DFT results

[DFT-r2SCAN] orthorhombic SrMg2Ga6 (Immm): reflectivity for light of wavelength 450 nm = 63 %, reflectivity for light of wavelength 550 nm = 63 %, reflectivity for light of wavelength 633 nm = 60 %, reflectivity for light of wavelength 650 nm = 59 %
[r2SCAN+U] triclinic CrV(PO4)2 (P1): formation energy = -2.46 eV atom⁻¹
[r2SCAN+U] cubic SrMn3Cr4O12 (Im-3): relative change in magnetic moment per unit volumetric strain, (dM/M)/(dV/V) = 0.25, bulk modulus of elasticity = 217 GPa
[r2SCAN+U] CeScCl5 (P21/m): electron DOS mass mde = 17 m_e, 300 K effective density of conduction-band states NC = 1.8e+21 cm^-3, spacing of the two lowest conduction bands in the spin channel of the CBM = 0.00 eV, energy offset to the CBM of the other spin channel = 0.16 eV, effective hole mass = 9.0 m_e, valence band DOS mass = 8.0 m_e